First-principles data

Within HSE, an extra hydrogen atom in an interstitial position near the (001) Si/SiO2 boundary (atomistic model 2) (1.1 Å into the Si from interface 1, bonded to 2 Si at charge +1, bonded to 1 Si at charge -1) (remark: one site in one model; includes a wider rearrangement of the stack; its depth differs with its charge; this method missed its lab check; includes rebonding) is found to have a ΔQ between the relaxed geometries of charge states +1 and -1 of 5.7 amu^½ Å.